At the DFT (r2SCAN) level, an O atom (bonded to 1 In, 2 Ga and 1 Zn; 3.70 Å from the defect) at interstitial H (charge +1; as a hydroxyl; nearest metals In at 2.6 Å, In at 2.6 Å, In at 2.7 Å, Ga at 2.8 Å and Ga at 2.8 Å) in InGaZnO4 in a low-density amorphous state at 5.53 g/cm³ (remark: such values missed their lab check; a learned potential made the glass; includes a lasting rearrangement of the glass) shows a quadrupole coupling C_Q of ¹⁷O of -2.52 MHz and a field-gradient asymmetry η of 0.52.